rhombohedral ordered GaP0.2Sb0.8 (space group R3m) by HSE06 → average DOS within approximately ±0.2 eV of the Fermi level 0.022 states/eV per atom
trigonal W2MoGeC4 (space group P3m1), biaxially strained by +0.5% in the (11-20) plane by AM05 → average DOS within approximately ±0.2 eV of the Fermi level 0.517 states/eV per atom